First-principles data

TaGa₈Te₇ in No. 12, near pair | DFT-LDA | mean density of states in a window of roughly ±0.4 eV centred on EF: 0.250 states/eV per atom
phi-In₂Ag in No. 140, Ir_In, 1 in every 16 substituted | r2SCAN+SOC | mean density of states in a window of roughly ±0.4 eV centred on EF: 0.373 states/eV per atom
PbGeSi₂C₂Sn₂ in No. 5 | TASK (remark: doubtful: so small a gap may close between the k-points) | theoretical band-gap energy: 0.03 eV
Al₃InP₂As₂ in No. 1 | r2SCAN meta-GGA | cell parameter a: 4.011 Å | unit cell dimension b: 6.952 Å | c-axis lattice parameter: 6.969 Å
Ag6Sn5 in C2/m, neutral Sn vacancy (4-fold site), 33-atom cell, Ag-rich | DFT-LDA (remark: doubtful: it includes the strain energy of another functional's geometry) | E_f: 1.08 eV
iron tetraboride (FeB₄) in No. 194, (101̄0) surface plane, 7.4 Å thick film | DFT (PBEsol) | magnetic moment: 0.12 Bohr magnetons per atom
PdTeO₃ in No. 11, free-standing 2D crystal, 1 ML | rVV10 | average electron effective mass: 1.33 m₀
MgSc3In in Cmcm | PET-MAD-S 1.6 (machine-learned potential) | ΔHf: -0.27 eV/atom
Pd₂Ca₅ in No. 2, Ti_Ca (4-fold site), 1 in every 20 substituted | r2SCAN+rVV10+SOC | mean density of states in a window of roughly ±0.4 eV centred on EF: 0.708 states/eV per atom
Sr2CaMgCl8 in Immm | r2SCAN meta-GGA | average electron effective mass: 0.59 m₀
BaMgS2 in Pnma, (100) surface, 14.3 Å film | HISS+SOC | theoretical lowest direct bandgap: 2.350 eV
IrY₂Ge, film, in (010) orientation,, ca. 8 Å thick, in the ordered crystal's own setting, outermost Ir sites occupied by Rh | MVS | E_vac − EF: 3.46 eV
Mn₂TbSi₂ in No. 139, Mg_Mn, 1 in every 10 substituted | DFT (PBEsol) (remark: not the ground state) | mean density of states in a window of roughly ±0.4 eV centred on EF: 1.776 states/eV per atom | spin polarisation near the Fermi level: -67.34 % | total magnetization of the cell: 46.09 μ_B | max. atomic spin moment ms: 5.954 μ_B
(101̄0)-oriented In₂Mg₇ surface in No. 162, 9.5 Å thick film | SevenNet-0 (machine-learned potential) | surface energy: 0.51 J/m^2
(110)-oriented CsCl-type TbMg surface, 8.0 Å thick film | DFT (PBEsol) | average nearest-neighbor distance: 3.227 Å | film thickness measured between the outermost atomic centers: 5.319 Å | min. internuclear distance: 3.197 Å
IrGe4 in Ccce, (001) surface, 11.4 Å film | r2SCAN+SOC | mean density of states in a window of roughly ±0.2 eV centred on EF: 0.409 states/eV per atom